Computed values

According to r2SCAN+rVV10, the PbTi2C(10-12) surface (P63/mmc) has a work function of 3.46 eV.
According to r2SCAN, Rh4SrAs2 (P42/mnm) has an energy of formation of -0.65 eV per atom.
According to a search for hops corrected in HSE06 (with a learned potential, which alone relaxed some or all structures), MnFeSiO4 (Pnma) (ion: Cu, by: interstitial, directions: 1) has a migration barrier for interstitial Cu along the easiest path, by HSE06 of 1.181 eV.
According to DD-r2SCANH with spin-orbit coupling, Sr5Ga6O14 (P21/c) has a calculated band gap of 6.35 eV.